olivine Mg2SiO4; r²SCAN; K0 132 GPa [lab value: bulk modulus 127.3 GPa (298 K, isothermal)]
Zr2SnC MAX phase (P63/mmc); r²SCAN; K0 137 GPa
KBiF4 (P4/mmm); r²SCAN; K0 63 GPa
Sr4As2O (I4/mmm); r²SCAN+rVV10; K0 53 GPa
ZrCuGeSi (P4/nmm); r²SCAN; K0 131 GPa
YNi4P3 (P4/mmm); r²SCAN; K0 167 GPa
Nb4Sn3 (I-43d); r²SCAN; K0 140 GPa
TiTaC2 (R-3m); r²SCAN; K0 298 GPa
L12 HfAl3; r²SCAN; K0 113 GPa
LaRh2As2 (P4/nmm); r²SCAN; K0 142 GPa
ordered Hf0.75Ti0.25O2 (P-1); r²SCAN; K0 191 GPa
Cu2GaAlSe4 (I-4); r²SCAN; K0 71 GPa
Ca3WO6 (P21/c); r²SCAN; K0 132 GPa
W2Mn3Si (P63/mmc); r²SCAN; K0 253 GPa
Hf2TiN2 (C2/m); r²SCAN; K0 218 GPa
α-YSF (P4/nmm); r²SCAN+rVV10; K0 117 GPa